Computed values

| crystal | space group | system | measured | functional | remark | result |
|---|---|---|---|---|---|---|
| lanthanum trialuminide | No. 221 | - | LaAl3 (P63/mmc): density 4.12 g/cm³ (X-ray density) | r2SCAN | - | volumetric mass density 4.168 g/cm3; mean NN distance 3.140 angstrom; lattice parameter a 4.441 angstrom; average of the 12 shortest interatomic distances from the Al site 3.140 angstrom |
| NbBSe | No. 166 | - | - | SCAN+rVV10 | - | volume per atom 15.1 A^3/atom |
| AuPS$_2$ | No. 6 | - | - | DD-r2SCANH | - | computed electronic band gap 1.66 eV |
| Ca$_2$AgPtIn$_4$ | No. 38 | - | - | PBEsol | - | compression modulus 67 GPa |
| Cs$_2$Na$_2$SIBr | No. 107 | - | - | PBEsol | - | lowest ω$_{opt}$(Γ) (< 0 if imaginary) 15.39 cm-1; average electronic part of the relative permittivity 3.142; n$_{avg}$ (long-wavelength limit, mean over directions) 1.773; signed birefringence (n$_ε$ − n$_ω$) 0.056 |
| Tl$_2$CdZnF$_6$ | No. 123 | - | - | r2SCAN | - | lowest ω$_{opt}$(Γ) (< 0 if imaginary) 30.96 cm-1; average electronic part of the relative permittivity 3.144; n$_{avg}$ (long-wavelength limit, mean over directions) 1.773; signed birefringence (n$_ε$ − n$_ω$) 0.003 |
| B2 NiAl | Pm-3m | +2% uniaxial strain along [110] | unstrained NiAl (Pm-3m): density 5.86 g/cm³ | r2SCAN | - | volumetric mass density 6.000 g/cm3; mean NN distance 2.473 angstrom; shortest Al nearest-neighbour distance 2.473 angstrom; distance from Al to its farthest first-shell neighbor 2.504 angstrom; ⟨ε$_⊥$⟩ -0.460 % |
| LuGa2Ge2 | I4/mmm | - | - | HISS | - | computed electronic band gap 0.00 eV |
| AuAsCO | No. 11 | - | - | LDA | - | E$_{form}$ 0.02 eV atom⁻¹ |
| Sr$_3$SSe$_2$ | No. 71 | - | - | TM | - | E$_{form}$ -2.19 eV atom⁻¹ |
| Cs3Au2Br | Immm | - | - | r2SCAN | - | lattice parameter a 5.146 angstrom; unit cell dimension b 7.287 angstrom; lattice constant c 15.51 angstrom; volumetric mass density 4.983 g/cm3; mean NN distance 3.642 angstrom; shortest Br nearest-neighbour distance 3.640 angstrom |
| YRhIn$_2$ | No. 63 | +1.6% biaxial strain in the (100) plane, other dimensions held | - | PBEsol | without LO-TO splitting | highest optical phonon frequency at Γ 174 cm-1 |